1. Cu₂Co₃O₄ (R3̄m): r2SCAN+U E_f -0.9 eV/atom
2. Co₂Zr₂TaN₅ (P3̄m1): r2SCAN E_f -1.0 eV/atom
3. CaBi₂SiO₆ (P2₁/c): r2SCAN+rVV10 calculated minimum vertical gap between the valence and conduction bands 3.51 eV
4. YCoHfN₃ (Pnma): r2SCAN E_f -1.4 eV/atom